Calculations on the reaction In-O + H2 → In-H + H-O of one molecule with one In-O bond in amorphous In2O3 (at one 2.11 Å bond picked as typical, with the attacked In bonded to 5 O, and the leaving O to 4 In at angles of 99°, 117° and 126° to the bond, with the molecule beside it, before it reacts) with r2SCAN+rVV10 (remark: a learned potential made the glass; other bonds change too) yield a r(In_attacked–O_leaving) of 2.17 Å, a distance between the attacked In and the attacking H of the molecule of 2.20 Å, an internuclear distance r between the attacking and transferred H atoms of the molecule of 0.78 Å and an O···H distance (leaving atom to transferred atom) of 2.03 Å.